Simulation summary

crystal, space group, theory, result
Sc4HfNi5, P4/mmm, r2SCAN, "unscreened plasma frequency 5.43 eV; vF,rms 5.11 ×10⁵ m/s; bulk resistivity × electron mean free path 8.84 ×10⁻¹⁶ Ω m²; ħω_p,min 5.05 eV; ωp,max 5.60 eV; product of resistivity and electron mean free path along the most favourable axis 8.10 ×10⁻¹⁶ Ω m²"
Sc4Co2Ru, No. 166, r2SCAN, "unscreened plasma frequency 2.41 eV; vF,rms 2.19 ×10⁵ m/s; bulk resistivity × electron mean free path 20.5 ×10⁻¹⁶ Ω m²; ħω_p,min 1.79 eV; ωp,max 2.67 eV; product of resistivity and electron mean free path along the most favourable axis 16.9 ×10⁻¹⁶ Ω m²"
Hf6TaIn5, Cmmm, r2SCAN, "unscreened plasma frequency 2.54 eV; vF,rms 3.04 ×10⁵ m/s; bulk resistivity × electron mean free path 24.8 ×10⁻¹⁶ Ω m²; ħω_p,min 2.37 eV; ωp,max 2.72 eV; product of resistivity and electron mean free path along the most favourable axis 21.9 ×10⁻¹⁶ Ω m²"
Ho6Cu16Al7, No. 225, r2SCAN, "unscreened plasma frequency 2.26 eV; vF,rms 2.69 ×10⁵ m/s; bulk resistivity × electron mean free path 28.4 ×10⁻¹⁶ Ω m²"
TiCrMnAl, No. 216, r2SCAN, "unscreened plasma frequency 1.34 eV; vF,rms 1.44 ×10⁵ m/s; bulk resistivity × electron mean free path 42.6 ×10⁻¹⁶ Ω m²; spin polarization P of the electric current -79 %"
GdCo2B2, No. 139, r2SCAN, "unscreened plasma frequency 4.24 eV; vF,rms 5.00 ×10⁵ m/s; bulk resistivity × electron mean free path 14.0 ×10⁻¹⁶ Ω m²; ħω_p,min 3.74 eV; ωp,max 5.10 eV; product of resistivity and electron mean free path along the most favourable axis 9.37 ×10⁻¹⁶ Ω m²"
La3Zn4Si4, No. 71, r2SCAN, "unscreened plasma frequency 2.79 eV; vF,rms 4.43 ×10⁵ m/s; bulk resistivity × electron mean free path 29.9 ×10⁻¹⁶ Ω m²; ħω_p,min 2.59 eV; ωp,max 3.13 eV; product of resistivity and electron mean free path along the most favourable axis 24.0 ×10⁻¹⁶ Ω m²"
CaNi, P63/mmc, r²SCAN+rVV10, "unscreened plasma frequency 3.67 eV; vF,rms 4.14 ×10⁵ m/s; bulk resistivity × electron mean free path 19.3 ×10⁻¹⁶ Ω m²; ħω_p,min 3.61 eV; ωp,max 3.70 eV; product of resistivity and electron mean free path along the most favourable axis 16.8 ×10⁻¹⁶ Ω m²"
NbCoRh, No. 46, r2SCAN, "unscreened plasma frequency 1.52 eV; vF,rms 1.53 ×10⁵ m/s; bulk resistivity × electron mean free path 35.4 ×10⁻¹⁶ Ω m²; ħω_p,min 1.39 eV; ωp,max 1.60 eV; product of resistivity and electron mean free path along the most favourable axis 31.9 ×10⁻¹⁶ Ω m²"
CaLaPd5Si2, No. 123, r2SCAN, "unscreened plasma frequency 3.96 eV; vF,rms 5.11 ×10⁵ m/s; bulk resistivity × electron mean free path 17.4 ×10⁻¹⁶ Ω m²; ħω_p,min 3.44 eV; ωp,max 4.19 eV; product of resistivity and electron mean free path along the most favourable axis 15.4 ×10⁻¹⁶ Ω m²"
Sr3NiFe2O9, P-3m1, r²SCAN+U, "unscreened plasma frequency 2.36 eV; vF,rms 3.13 ×10⁵ m/s; bulk resistivity × electron mean free path 36.8 ×10⁻¹⁶ Ω m²; ħω_p,min 2.23 eV; ωp,max 2.43 eV; product of resistivity and electron mean free path along the most favourable axis 35.3 ×10⁻¹⁶ Ω m²"
Mg2NbPd3, No. 123, r2SCAN, "unscreened plasma frequency 5.04 eV; vF,rms 6.27 ×10⁵ m/s; bulk resistivity × electron mean free path 12.9 ×10⁻¹⁶ Ω m²; ħω_p,min 4.91 eV; ωp,max 5.28 eV; product of resistivity and electron mean free path along the most favourable axis 12.8 ×10⁻¹⁶ Ω m²"
AuSn4Te5, No. 139, r²SCAN+rVV10, "unscreened plasma frequency 3.76 eV; vF,rms 7.08 ×10⁵ m/s; bulk resistivity × electron mean free path 25.5 ×10⁻¹⁶ Ω m²; ħω_p,min 3.08 eV; ωp,max 4.83 eV; product of resistivity and electron mean free path along the most favourable axis 16.8 ×10⁻¹⁶ Ω m²"
MoZn2, No. 227, r2SCAN, "unscreened plasma frequency 3.07 eV; vF,rms 4.09 ×10⁵ m/s; bulk resistivity × electron mean free path 22.2 ×10⁻¹⁶ Ω m²"
Sc3Pd4Ge2Si2, Immm, r2SCAN, "unscreened plasma frequency 3.00 eV; vF,rms 3.73 ×10⁵ m/s; bulk resistivity × electron mean free path 22.5 ×10⁻¹⁶ Ω m²; ħω_p,min 2.35 eV; ωp,max 3.69 eV; product of resistivity and electron mean free path along the most favourable axis 16.9 ×10⁻¹⁶ Ω m²"
CaThGa3, No. 63, r2SCAN, "unscreened plasma frequency 2.57 eV; vF,rms 3.73 ×10⁵ m/s; bulk resistivity × electron mean free path 29.9 ×10⁻¹⁶ Ω m²; ħω_p,min 1.34 eV; ωp,max 3.18 eV; product of resistivity and electron mean free path along the most favourable axis 19.7 ×10⁻¹⁶ Ω m²"